Simulation summary

Q: What does DFT (r2SCAN) give for Sc2CoZnC (P4/mmm)?
A: The formation energy is -0.43 eV/atom.

Task: estimate the r2SCAN+rVV10 result for rhombohedral RaSr4Cl10 (#166).
Answer: formation energy -2.92 eV/atom

Task: estimate the DFT (r2SCAN) result for cubic TaNiRuZn (#216).
Answer: formation energy -0.29 eV/atom

Q: What does r2SCAN+U+rVV10 give for triclinic FeSn2F6 (#2)?
A: The formation energy is -2.38 eV/atom.

Q: What does r2SCAN+U give for Cr2Te4O11 (P21/c)?
A: The formation energy is -1.52 eV/atom.

Task: estimate the r2SCAN+rVV10 result for tetragonal Rb2Yb2BiP (#99).
Answer: formation energy -0.86 eV/atom

Task: estimate the DFT (r2SCAN) result for Sc3AlO (Cmmm).
Answer: formation energy -1.52 eV/atom

Task: estimate the r2SCAN+rVV10 result for trigonal Pb5Bi2Te8 (#164).
Answer: formation energy -0.41 eV/atom

When W2N (face-centred cubic, Fm-3m) is measured, the formation enthalpy is -17.2 kcal/mol.
Task: estimate the DFT (r2SCAN) result for hexagonal W2N (ditungsten nitride) (#194).
Answer: formation energy -0.25 eV/atom

Q: What does DFT (r2SCAN) give for Y3RhSi3 (C2/m)?
A: The formation energy is -1.00 eV/atom.

Q: What does r2SCAN+rVV10 give for Na2PtTe2 (Cmc21)?
A: The formation energy is -0.79 eV/atom.

Task: estimate the DFT (r2SCAN) result for tetragonal Mn4NiIrAl2 (#115).
Answer: formation energy -0.43 eV/atom